DFT results

PBE run on ordered Sn0.5Si0.5O2 (C2221) finished: direction-averaged hole mass mh (harmonic mean) = 4.204 m_0, G_VRH = 17.37 GPa, aggregate Young's modulus Y (VRH) = 36.13 GPa, polycrystalline Poisson's ratio ν (Hill average) = 0.040, polycrystalline longitudinal sound velocity = 3.298 km/s, polycrystalline shear wave velocity = 2.283 km/s
PBEsol run on ordered K0.5Rb0.5H (P4/mmm) finished: direction-averaged hole mass mh (harmonic mean) = 0.437 m_0, G_VRH = 11.71 GPa, aggregate Young's modulus Y (VRH) = 28.36 GPa, C11 = 54.99 GPa, C12 = -3.25 GPa
PBE+D3 run on AlGa3O6 (R3), -0.8% biaxial strain in the (10-10) plane (remark: doubtful) finished: direction-averaged hole mass mh (harmonic mean) = 1.520 m_0
PBE run on Al3As2Sb (P3m1) finished: direction-averaged hole mass mh (harmonic mean) = 0.217 m_0, G_VRH = 35.06 GPa, aggregate Young's modulus Y (VRH) = 87.93 GPa, C11 = 111.5 GPa, C12 = 35.50 GPa
rVV10 run on ScPbPBr2 (P-6m2), cell parameters taken from ScPbPI2 finished: direction-averaged hole mass mh (harmonic mean) = 1.370 m_0
PBE run on InBN2 (R3m) finished: direction-averaged hole mass mh (harmonic mean) = 0.240 m_0
PBEsol run on PbZnSSe (P3m1) (remark: doubtful) finished: direction-averaged hole mass mh (harmonic mean) = 0.556 m_0
WC run on ordered Ta0.5Nb0.5N (C2), -3.6% axial strain along [100] at fixed cross-section (remark: doubtful: the gap is so narrow that the bands may be inverted) finished: direction-averaged hole mass mh (harmonic mean) = 0.745 m_0
PBE run on HfSi2O6 (C222), shear strain of +4.5% between the [001] and [100] directions (remark: doubtful) finished: direction-averaged hole mass mh (harmonic mean) = 1.972 m_0
GLLB-SC run on In3Ga3S2Se4 (Cm), -3% uniaxial strain along [100] finished: direction-averaged hole mass mh (harmonic mean) = 0.296 m_0
PBE+D3(BJ) run on W2Mo2Se7Te (P3m1), -3% biaxial strain parallel to (0001) finished: direction-averaged hole mass mh (harmonic mean) = 0.868 m_0, elastic strain energy = 27.13 meV per atom, direction-averaged in-plane stress σip (positive for tension) = -7.404 GPa
PBE run on PbCaHf2O6 (P4/mmm) (remark: doubtful) finished: direction-averaged hole mass mh (harmonic mean) = 1.995 m_0